Formula	System	Theory	Remark	Reaction energy ΔEr of the pristine film with HF, releasing H2O, per O replaced by 2 F (negative if favourable) [eV]
freestanding (100)-oriented tetragonal Hf0.5Zr0.5O2 (P42/nmc) thin film with a thickness of 8 cation layers	2 O replaced (2 F for each) per 37 Å² surface cell per side, layer-by-layer Hf/Zr ordering, indices of the 3.6 × 3.6 × 5.2 Å bulk cell	r2SCAN on r2SCAN+rVV10 geometries	not checked against measurements; the bare film is only metastable; it may have no barrier to the lower form; only metastable	-2.470
freestanding (110)-oriented tetragonal ZrO2 (P42/nmc) thin film with a thickness of 6 cation layers	hkl in the 3.6 × 3.6 × 5.2 Å cell setting, O → 2 F substitution at a coverage of 1 per 26 Å² on each surface	LDA on r2SCAN+rVV10 geometries	not checked against measurements; the bare film is only metastable; it may have no barrier to the lower form; only metastable	-2.866